Calculations on CdZn$_{2}$O$_{3}$ in P6$_{3}$mc (uniaxial [0001] strain of +0.8%) with PBEsol (remark: doubtful: the gap is so narrow that the bands may be crossed or inverted) yield a calculated E$_{gap}$ of 0.1 eV.